r2SCAN+rVV10 predicts that the zinc ruthenium telluride Zn$_{3}$Ru$_{8}$Te$_{19}$ (Cmc2$_{1}$, orthorhombic) has a density ρ of 8.29 g/cm3, a signed distance to the hull of all other phases (positive above) of 58 meV per atom and a cohesive energy of 3.92 eV/atom.
DFT (r2SCAN) predicts that Mg$_{15}$Ti$_{2}$O$_{14}$NF$_{4}$ (P-3m1, trigonal) has a density ρ of 3.65 g/cm3, a signed distance to the hull of all other phases (positive above) of 28 meV per atom, a cohesive energy of 5.33 eV/atom and a density of states at the Fermi level of 0.04 per eV per atom.
r2SCAN+rVV10 predicts that the cesium yttrium hafnium telluride CsYHf$_{2}$Te$_{6}$ (Cmc2$_{1}$, orthorhombic) has a density ρ of 5.37 g/cm3, a signed distance to the hull of all other phases (positive above) of 25 meV per atom and a cohesive energy of 4.58 eV/atom.
DFT (r2SCAN) predicts that the tantalum rhenium boride TaReB (Ima2, orthorhombic) has a density ρ of 16.77 g/cm3, a signed distance to the hull of all other phases (positive above) of 154 meV per atom, a cohesive energy of 7.72 eV/atom and a density of states at the Fermi level of 0.54 per eV per atom.
r2SCAN+rVV10 gives YAsO$_{3}$ (P2$_{1}$/c, monoclinic) a density ρ of 5.56 g/cm3, a signed distance to the hull of all other phases (positive above) of 70 meV per atom and a cohesive energy of 5.84 eV/atom.
DFT (r2SCAN) gives NaCaDyZn$_{3}$O$_{6}$ (P2$_{1}$2$_{1}$2$_{1}$, orthorhombic) a density ρ of 6.13 g/cm3.
r2SCAN+D4 gives Ge4S5 (Cmcm) a density ρ of 3.35 g/cm3 and a signed distance to the hull of all other phases (positive above) of 32 meV per atom.
DFT (r2SCAN) gives GaSiCN (P3m1, trigonal) a density ρ of 4.77 g/cm3, a signed distance to the hull of all other phases (positive above) of 96 meV per atom and a cohesive energy of 5.47 eV/atom.
DFT (r2SCAN) predicts that intermetallic GdFeNi$_{4}$ (Cmmm, orthorhombic) has a density ρ of 9.02 g/cm3, a signed distance to the hull of all other phases (positive above) of -17 meV per atom, a cohesive energy of 4.82 eV/atom and a density of states at the Fermi level of 0.49 per eV per atom.
r2SCAN+rVV10 predicts that Pd$_{2}$SiSe$_{4}$ (I4$_{1}$/amd, tetragonal) has a density ρ of 6.32 g/cm3, a signed distance to the hull of all other phases (positive above) of 172 meV per atom, a cohesive energy of 3.76 eV/atom and a density of states at the Fermi level of 0.35 per eV per atom.
DFT (r2SCAN) predicts that intermetallic LaMg$_{3}$Pd$_{2}$ (P6/mmm, hexagonal) has a density ρ of 5.52 g/cm3, a signed distance to the hull of all other phases (positive above) of 50 meV per atom, a cohesive energy of 3.43 eV/atom and a density of states at the Fermi level of 0.50 per eV per atom.
DFT (r2SCAN) predicts that the cesium iron telluride CsFe$_{4}$Te$_{4}$ (C2/m, monoclinic) has a density ρ of 5.72 g/cm3, a signed distance to the hull of all other phases (positive above) of 107 meV per atom, a cohesive energy of 3.44 eV/atom and a density of states at the Fermi level of 0.52 per eV per atom.
DFT (r2SCAN) gives the thorium protactinium oxide Th$_{2}$Pa$_{2}$O$_{9}$ (P-3m1, trigonal) a density ρ of 9.70 g/cm3, a signed distance to the hull of all other phases (positive above) of 7 meV per atom and a cohesive energy of 7.86 eV/atom.
r2SCAN+rVV10 predicts that Ga2TlNaTe3 (C2/m) has a density ρ of 5.73 g/cm3, a signed distance to the hull of all other phases (positive above) of 16 meV per atom and a cohesive energy of 2.99 eV/atom.
r2SCAN+rVV10 gives CsHgGaS3 (C2/c) a density ρ of 5.08 g/cm3, a signed distance to the hull of all other phases (positive above) of 23 meV per atom and a cohesive energy of 3.19 eV/atom.
DFT (r2SCAN) predicts that intermetallic TiW$_{5}$Re$_{2}$ (R-3m, rhombohedral) has a density ρ of 17.90 g/cm3, a signed distance to the hull of all other phases (positive above) of 38 meV per atom, a cohesive energy of 7.61 eV/atom and a density of states at the Fermi level of 0.41 per eV per atom.